First-principles data

## amorphous Al37.3Ta2O60.8
r2SCAN+rVV10 results
remark: a learned potential made the glass
density ρ: 3.540 g/cm3
elastic modulus (E): 157.622 GPa
mean cation coordination number: 4.596
average bond distance: 1.817 Å
ΔE_f: -3.212 eV per atom

## amorphous In35.4Zn5.8O58.8
r2SCAN+rVV10 results
remark: a learned potential made the glass
density ρ: 6.792 g/cm3
elastic modulus (E): 102.402 GPa
mean cation coordination number: 5.414
average bond distance: 2.141 Å
ΔE_f: -1.739 eV per atom

## amorphous Ge19Te73Se8
r2SCAN+rVV10 results
remark: a learned potential made the glass
density ρ: 5.307 g/cm3
elastic modulus (E): 16.938 GPa
mean coordination number ⟨r⟩: 2.480
average bond distance: 2.677 Å
ΔE_f: 0.049 eV per atom

## amorphous InSe (atomic ratio In:Se = 5:95)
r2SCAN+rVV10 results
remark: a learned potential made the glass
density ρ: 4.35 g/cm3

## amorphous CoY (atomic ratio Co:Y = 79:21)
DFT-r2SCAN results
remark: a learned potential made the glass
density ρ: 7.33 g/cm3

## amorphous Zn28.5Al6.1Si5.7Sn3.5O56.1
r2SCAN+rVV10 results
remark: a learned potential made the glass
density ρ: 4.89 g/cm3

## amorphous Hf69Nb25Bi6 oxide
r2SCAN+rVV10 results
remark: a learned potential made the glass
density ρ: 7.89 g/cm3

## amorphous Si21.9P9.1K1.6O67.4
r2SCAN+rVV10 results
remark: a learned potential made the glass; the cells have voids
density ρ: 2.33 g/cm3